CaPt₃Ga₂ (space group No. 191) was studied in r2SCAN, where its plasma frequency equals 5.67 eV, its rms Fermi velocity equals 10.1 ×10⁵ m/s, its resistivity times mean free path equals 16.7 ×10⁻¹⁶ Ω m², its lowest plasma frequency equals 3.28 eV, its highest plasma frequency equals 8.66 eV and its resistivity times mean free path along best axis equals 7.74 ×10⁻¹⁶ Ω m².
Within r2SCAN, Lu2CoGe2 (space group C2/m) is found to have a plasma frequency of 2.33 eV, a rms Fermi velocity of 2.86 ×10⁵ m/s, a resistivity times mean free path of 28.0 ×10⁻¹⁶ Ω m², a lowest plasma frequency of 1.85 eV, a highest plasma frequency of 2.94 eV and a resistivity times mean free path along best axis of 18.9 ×10⁻¹⁶ Ω m².
Within r2SCAN, Ti₄Ir₂Pt₃ (space group No. 12) is found to have a plasma frequency of 2.90 eV, a rms Fermi velocity of 2.86 ×10⁵ m/s, a resistivity times mean free path of 19.0 ×10⁻¹⁶ Ω m², a lowest plasma frequency of 2.51 eV, a highest plasma frequency of 3.26 eV and a resistivity times mean free path along best axis of 15.7 ×10⁻¹⁶ Ω m².
Ni₂Al (space group No. 62) was studied in r2SCAN, where its plasma frequency equals 4.03 eV, its rms Fermi velocity equals 3.33 ×10⁵ m/s, its resistivity times mean free path equals 11.8 ×10⁻¹⁶ Ω m², its lowest plasma frequency equals 2.65 eV, its highest plasma frequency equals 5.20 eV and its resistivity times mean free path along best axis equals 8.75 ×10⁻¹⁶ Ω m².
Sc₁₁Mg₉Rh₄ (space group No. 65) was studied in r2SCAN, where its plasma frequency equals 2.44 eV, its rms Fermi velocity equals 2.48 ×10⁵ m/s, its resistivity times mean free path equals 22.3 ×10⁻¹⁶ Ω m², its lowest plasma frequency equals 2.12 eV, its highest plasma frequency equals 2.85 eV and its resistivity times mean free path along best axis equals 17.8 ×10⁻¹⁶ Ω m².
Within r2SCAN, hexagonal GdCu₅ is found to have a plasma frequency of 5.37 eV, a rms Fermi velocity of 5.24 ×10⁵ m/s, a resistivity times mean free path of 9.86 ×10⁻¹⁶ Ω m², a lowest plasma frequency of 4.53 eV, a highest plasma frequency of 6.75 eV and a resistivity times mean free path along best axis of 6.81 ×10⁻¹⁶ Ω m².
Sr₂Rh₄AgSb₃ (space group No. 115) was studied in r2SCAN, where its plasma frequency equals 3.27 eV, its rms Fermi velocity equals 3.70 ×10⁵ m/s, its resistivity times mean free path equals 18.5 ×10⁻¹⁶ Ω m², its lowest plasma frequency equals 2.82 eV, its highest plasma frequency equals 3.47 eV and its resistivity times mean free path along best axis equals 16.4 ×10⁻¹⁶ Ω m².
LaMgNiAl (space group No. 38) was studied in r2SCAN, where its plasma frequency equals 3.02 eV, its rms Fermi velocity equals 4.12 ×10⁵ m/s, its resistivity times mean free path equals 23.0 ×10⁻¹⁶ Ω m², its lowest plasma frequency equals 2.81 eV, its highest plasma frequency equals 3.38 eV and its resistivity times mean free path along best axis equals 19.6 ×10⁻¹⁶ Ω m².
Within r2SCAN, TbRh₂Si₂ (space group No. 139) is found to have a plasma frequency of 4.38 eV, a rms Fermi velocity of 5.29 ×10⁵ m/s, a resistivity times mean free path of 15.3 ×10⁻¹⁶ Ω m², a lowest plasma frequency of 3.79 eV, a highest plasma frequency of 5.36 eV and a resistivity times mean free path along best axis of 10.9 ×10⁻¹⁶ Ω m².
Within r2SCAN, Co₄NiRh (space group No. 2) is found to have a plasma frequency of 5.11 eV, a rms Fermi velocity of 3.55 ×10⁵ m/s, a resistivity times mean free path of 9.31 ×10⁻¹⁶ Ω m², a lowest plasma frequency of 4.65 eV, a highest plasma frequency of 5.48 eV and a resistivity times mean free path along best axis of 8.34 ×10⁻¹⁶ Ω m².
Tb₂Ru₃Si₅ (space group No. 72) was studied in r2SCAN, where its plasma frequency equals 1.60 eV, its rms Fermi velocity equals 3.43 ×10⁵ m/s, its resistivity times mean free path equals 70.6 ×10⁻¹⁶ Ω m², its lowest plasma frequency equals 1.06 eV, its highest plasma frequency equals 2.10 eV and its resistivity times mean free path along best axis equals 45.6 ×10⁻¹⁶ Ω m².
Sr₆Ca₇ (space group No. 166) was studied in r2SCAN, where its plasma frequency equals 1.20 eV, its rms Fermi velocity equals 2.27 ×10⁵ m/s, its resistivity times mean free path equals 85.9 ×10⁻¹⁶ Ω m², its lowest plasma frequency equals 1.08 eV, its highest plasma frequency equals 1.26 eV and its resistivity times mean free path along best axis equals 81.6 ×10⁻¹⁶ Ω m².